DFT results

Ga3NAs2 (Imm2) by HSE06 → D(E) averaged from about 0.4 eV below to about 0.4 eV above EF 0.019 states/eV per atom
TiB (Pnma) by r2SCAN+rVV10 → D(E) averaged from about 0.4 eV below to about 0.4 eV above EF 0.489 states/eV per atom
Au3 Ta2 (Fmmm) by r2SCAN+SOC → D(E) averaged from about 0.4 eV below to about 0.4 eV above EF 0.611 states/eV per atom
Hf2 Mo1 Se8 Zr1 (C2/m) by BEEF-vdW (remark: not the ground state) → D(E) averaged from about 0.4 eV below to about 0.4 eV above EF 0.501 states/eV per atom, maximum atom-resolved spin moment 0.000 μB
S2 Se6 Sn2 W1 Zr1 (C2/m) by r2SCAN+D3(BJ)-ATM → D(E) averaged from about 0.4 eV below to about 0.4 eV above EF 0.405 states/eV per atom
Bi2 In1 S3 Sc6 (C2/m), same cell size and shape as Sc6InGa2S3 by r2SCAN+rVV10 → D(E) averaged from about 0.4 eV below to about 0.4 eV above EF 0.539 states/eV per atom
In1 Pb1 Te1 (C2/m) by HSE06 → D(E) averaged from about 0.4 eV below to about 0.4 eV above EF 0.147 states/eV per atom
Ta2Nb2Au (C2/m) by r2SCAN+SOC → D(E) averaged from about 0.4 eV below to about 0.4 eV above EF 0.868 states/eV per atom, formation energy referenced to the I4/m phases of Ta4Au and Nb4Au -1.036 meV/atom
As1 Cu2 Ge4 Sb5 (Cm) by r²SCAN → D(E) averaged from about 0.4 eV below to about 0.4 eV above EF 0.138 states/eV per atom
As2 Bi1 Ca4 Cu4 Sb1 (Imm2) by GGA-PBEsol → D(E) averaged from about 0.4 eV below to about 0.4 eV above EF 0.245 states/eV per atom, Hill shear modulus 37.20 GPa, Young's modulus (Voigt–Reuss–Hill average) 92.67 GPa, frequency of the highest optical mode at Γ in the computed cell 253.2 cm⁻¹, Voigt-Reuss-Hill Poisson ratio ν_VRH 0.246, longitudinal wave speed cL in a polycrystal 4.360 km/s
InSb (Cmcm), +1.2% biaxial strain in the (010) plane by r²SCAN → D(E) averaged from about 0.4 eV below to about 0.4 eV above EF 0.387 states/eV per atom, strain energy 2.101 meV/atom, mean in-plane stress (negative in compression) 0.822 GPa
Cu1 Ga1 Zr4 (I422) by GGA-PBEsol → D(E) averaged from about 0.4 eV below to about 0.4 eV above EF 1.054 states/eV per atom